r2SCAN meta-GGA predicts that Ru2AlP (space group P4/mmm) has a formation energy per atom of -0.60 eV/atom.

r2SCAN meta-GGA gives CrFe2Rh9 (space group P4/mmm, tetragonal) a formation energy per atom of -0.12 eV/atom.

r2SCAN+rVV10 gives LiGa4I5 (space group I4, tetragonal) a formation energy per atom of -0.48 eV/atom.

r2SCAN+rVV10 predicts that Sn4Sb3Te (space group Cmmm, orthorhombic) has a formation energy per atom of -0.07 eV/atom.

r2SCAN meta-GGA predicts that Hf2Ge (space group P-62m, hexagonal) has a formation energy per atom of -0.67 eV/atom.

r2SCAN+rVV10 predicts that Ba2IrZnN (space group P4/mmm, tetragonal) has a formation energy per atom of -0.50 eV/atom.

r2SCAN meta-GGA gives Ca2PtZn4Ge3 (space group P-4m2) a formation energy per atom of -0.47 eV/atom.

r2SCAN+rVV10 predicts that La3YBi3 (space group P213) has a formation energy per atom of -1.07 eV/atom.

r2SCAN+rVV10 predicts that DyYGeCl2 (space group P3m1, trigonal) has a formation energy per atom of -1.96 eV/atom.

r2SCAN meta-GGA gives ZrTiMn (space group Imma) a formation energy per atom of -0.08 eV/atom.

r2SCAN meta-GGA gives HoZn3 (space group Pnma, orthorhombic) a formation energy per atom of -0.41 eV/atom.

r2SCAN meta-GGA predicts that KGeClF2 (space group P21/m, monoclinic) has a formation energy per atom of -2.25 eV/atom.

r2SCAN meta-GGA gives Y8As4S3 (space group C2/m, monoclinic) a formation energy per atom of -1.88 eV/atom.

r2SCAN meta-GGA gives Ti5Al2Sn (space group I4/mmm) a formation energy per atom of -0.38 eV/atom.

r2SCAN+U predicts that In3UI7 (space group P1, triclinic) has a formation energy per atom of -0.75 eV/atom.

r2SCAN meta-GGA predicts that V2Mn (space group I4/mmm) has a formation energy per atom of -0.14 eV/atom.